r2SCAN+rVV10 gives a Nb(100)/PbSe(100) stack (remark: this method failed a lab check: work of separation) a work of separation of 2.75 J/m². r2SCAN+rVV10 predicts that monolayer antimonene on Ti3C2Cl2 has a unrelaxed work of separation of 0.199 J/m², a spacing of 3.65 Å, a work function of the contact of 4.52 eV and a change of vacuum level on adding the sheet of 0.0802 eV.